DFT results

a-InGaZnO4 (low density, 5.24 g/cc), Zn atom (with a share of the trapped electrons; neighbours O at 1.94 and 1.99 Å; nearest metal Ga at 2.46 Å; 3.83 Å from the defect) at interstitial H (charge -1; as a hydroxyl; nearest metals Zn at 2.7 Å, In at 2.7 Å, Ga at 3.0 Å, Ga at 3.1 Å and In at 3.2 Å) / LAK ΔSCF on r²SCAN geometries (remark: not checked against measurements; a learned potential made the glass; metals trap two of the electrons, and in HSE06 such forms are almost never as stable as charge +1; includes a lasting rearrangement of the glass; without the cell's charged background, about 0.2 eV higher per unit of positive charge) / Zn 2p core-level shift (CLS) from the mean Zn binding energy in the pristine film: 0.61 eV